Calculated properties

At the rev-vdW-DF2 level, a 2-atom Ni cluster on CH3-terminated Si(111), with one CH3 per top-layer Si atom (most stable configuration found, no reaction with the surface) (remark: the same calculation in r2SCAN+rVV10 missed its lab check; an atom lies within the surface; may include a change of the surface itself; includes the cost of raising sunken adatoms to the surface) shows an energy released per atom when isolated adatoms aggregate into the cluster (positive if exothermic) of -0.70 eV and an energy required to detach a single atom from the cluster onto the bare surface as an isolated adatom of -1.40 eV.